Computed values

DFT (PBEsol) run on SrCu2As2 (P-3m1, No. 164) finished: E_f = -0.4 eV/atom